W_Bi in rhombohedral Sc2BiS (R-3m, no. 166) (1/7 substitution) was studied in r²SCAN, where its N(E) within ~0.4 eV of EF equals 0.587 states/eV per atom.
Ni substituting for Ru (site 3 of 3) in Ru5Co2 (R-3m) (5% Ni) was studied in r²SCAN, where its N(E) within ~0.4 eV of EF equals 1.034 states/eV per atom, its spin polarisation near the Fermi level equals -17.00 %, its net spin magnetic moment per cell equals 16.41 μ_B and its largest local magnetic moment (spin contribution) equals 1.931 μ_B.
Within GGA-PBEsol, Hf_Sc (3-fold site) in hexagonal Sc3C2Sb (P6_3/mmc, no. 194) (1/18 substitution) (remark: doubtful: the cells may differ in a second way, such as a distortion that only some of them made, so their differences needn't come from the stated change) is found to have a N(E) within ~0.4 eV of EF of 0.445 states/eV per atom.
Within r²SCAN+rVV10, Ir_Pt (11-fold site) in tetragonal Pt5SnP (P4/mmm, no. 123) (1/20 substitution) is found to have a N(E) within ~0.4 eV of EF of 0.308 states/eV per atom.
A neutral Zr-on-Hf antisite (site 3 of 3) in Hf5ZrRu6 (Cmmm) (36-atom cell) was studied in GGA-PBEsol, where its N(E) within ~0.4 eV of EF equals 0.291 states/eV per atom.
Zn substituting for Ga in Mg2Ir5GaB2 (P4/mbm) (1 in 4) was studied in GGA-PBEsol, where its N(E) within ~0.4 eV of EF equals 0.328 states/eV per atom.
Within AM05, Sb substituting for W in NbW3CN3 (P-6m2) (1 in 9) is found to have a N(E) within ~0.4 eV of EF of 0.350 states/eV per atom.
Within r²SCAN, CrFe5Al4 (P4/mmm) (remark: doubtful) is found to have a N(E) within ~0.4 eV of EF of 0.847 states/eV per atom, a spin polarisation near the Fermi level of -70.96 % and a largest local magnetic moment (spin contribution) of 1.188 μ_B.
monoclinic LaCoBC (Cc, no. 9) was studied in HLE17 (remark: doubtful: the average over energy may be far from the value at the Fermi level itself, and can even change the other way), where its N(E) within ~0.4 eV of EF equals 0.696 states/eV per atom.
Li_Zn in antiperovskite Ni3ZnC (1/8 substitution) was studied in r²SCAN, where its N(E) within ~0.4 eV of EF equals 0.584 states/eV per atom.
Pt substituting for Pd in Pd (Fm-3m) (1 in 27) was studied in r²SCAN, where its N(E) within ~0.4 eV of EF equals 1.735 states/eV per atom.
Within HSE, Co_Ir in cubic CrFe4Ir (F-43m, no. 216) (1/4 substitution) is found to have a N(E) within ~0.4 eV of EF of 0.493 states/eV per atom, a spin polarisation near the Fermi level of -17.42 %, a net spin magnetic moment per cell of 65.78 μ_B and a largest local magnetic moment (spin contribution) of 3.588 μ_B.
Within HSE, a neutral C interstitial in Ba8Bi5Te (I-4) (28-atom cell) (remark: doubtful: the average over energy may be far from the value at the Fermi level itself, and can even change the other way) is found to have a N(E) within ~0.4 eV of EF of 0.241 states/eV per atom.
Zr substituting for Hf in HfNi2Cu (I4/mmm) (1 in 8) was studied in OFR2, where its N(E) within ~0.4 eV of EF equals 0.410 states/eV per atom.
Within HSE12s, Zr_V in B2 VRu (1/16 substitution) is found to have a N(E) within ~0.4 eV of EF of 0.862 states/eV per atom.
Within r²SCAN, neutral Ti_Mo in orthorhombic Ti4MoSi3 (Cmmm, no. 65) (supercell size: 32 atoms) is found to have a N(E) within ~0.4 eV of EF of 0.742 states/eV per atom.
Na_Ca in orthorhombic CaVO3 (1/8 substitution) was studied in r²SCAN, where its N(E) within ~0.4 eV of EF equals 0.352 states/eV per atom.
Within GGA-PBEsol, tetragonal ZrAu (P4/nmm, no. 129) is found to have a N(E) within ~0.4 eV of EF of 0.543 states/eV per atom.
tetragonal VCrPt2 (P4/mmm, no. 123) was studied in GGA-PBEsol (remark: doubtful), where its N(E) within ~0.4 eV of EF equals 0.818 states/eV per atom, its spin polarisation near the Fermi level equals -11.06 %, its largest local magnetic moment (spin contribution) equals 1.912 μ_B and its mixing energy relative to VPt and CrPt in the P4/mmm structure equals -60.77 meV/atom.
Neutral Ba_i in monoclinic Ba2CaTaO6 (C2/m, no. 12) (supercell size: 30 atoms) was studied in TM, where its N(E) within ~0.4 eV of EF equals 0.548 states/eV per atom.
Within r²SCAN, neutral V_Ag (site 3 of 4) in tetragonal Ag9Al2Sn (P4/mmm, no. 123) (supercell size: 24 atoms) is found to have a N(E) within ~0.4 eV of EF of 0.311 states/eV per atom.
Within HSE, monoclinic Zr2Ta2MoC5 (Cm, no. 8) is found to have a N(E) within ~0.4 eV of EF of 0.231 states/eV per atom.
Within LDA, rhombohedral Sc4RhZnGa2 (R-3m, no. 166) is found to have a N(E) within ~0.4 eV of EF of 0.579 states/eV per atom.
A neutral Ti vacancy in HfTiSb (P4/nmm) (24-atom cell) was studied in v2-sregTM, where its N(E) within ~0.4 eV of EF equals 0.696 states/eV per atom.